Simulation summary

r²SCAN+rVV10 gives tetragonal Zn4MnSe5 (I-4) an electrons per atom (filled shells, Zn 3d) of 10, a band centre from the valence band top (filled shells, Zn 3d) of -6.49 eV, an electrons per atom (filled shells, Mn 3d) of 5.3, a band centre from the valence band top (filled shells, Mn 3d) of -2.56 eV, an electrons per atom (filled shells, Se 4p) of 5.2 and a band centre from the valence band top (filled shells, Se 4p) of -2.60 eV.